Formula, Functional, Remark, Result
gas-phase reaction BEt3 + HF → BEt2F + C2H6, ωB97M(2)//PBE0-D3(BJ), not checked against measurements; the barrier from the reactants' complex may be much higher, "ΔH‡ (298 K), one step, relative to separated reactants 77.2 kJ/mol"
gas-phase reaction Be(NEtMe)2 → BeH(NEtMe) + MeN=CHMe, PBE0-D3(BJ), not checked against measurements; the saddle lies below the separated products, one-step enthalpic barrier at 298 K 155.5 kJ/mol; one-step activation entropy at 298 K and 1 bar -5 J/(mol K)
homogeneous gas reaction in which Pt(CH3)2 oxidatively adds NH3 to afford PtH(CH3)2(NH2), PBE0-D3(BJ)//ωB97X-D3(BJ), the same calculation in ωB97M-V missed its lab check on activation energies, activation enthalpy ΔH‡ at 298 K for the singlet pathway from isolated reactants 59.6 kJ/mol
the gas-phase reaction Se(OMe)2 + NH3 → Se(NH2)(OMe) + MeOH, ωB97M-V//PBE0-D3(BJ), not checked against measurements; the barrier from the reactants' complex may be much higher, "ΔH‡ (298 K), one step, relative to separated reactants 135.0 kJ/mol; ΔG^‡ at 298 K, 1 bar for one step, referenced to isolated reactants 181 kJ/mol; ΔG^‡ at 500 K, 1 bar for one step, referenced to isolated reactants 213 kJ/mol; ΔG^‡ at 700 K, 1 bar for one step, referenced to isolated reactants 243 kJ/mol"